First-principles data

Q: What does transition-state theory on optB88-vdW//r²SCAN+rVV10 give for the reaction O-H* + Hf(NMe2)4 → O-Hf(NMe2)3* + HNMe2 (Hf(NMe2)4 = tetrakis(dimethylamido)hafnium) at a full inhibitor layer of CF3COOH (bound by CF3COOH + OH* → C2O2F3* + H2O; 3.4 per nm²) on amorphous SiO₂ surface bearing 4.1 OH groups per nm² (1.45 nm² cell, gas at 10 Pa) (remark: not checked against measurements; from a constrained structure, not a true saddle; one patch of a glass that a learned potential made; the slab has a lower form; with estimated vibrations)?
A: The log10 of the surface reaction rate constant relative to the adsorbed state, k in s⁻¹, T = 250 °C is 7.4.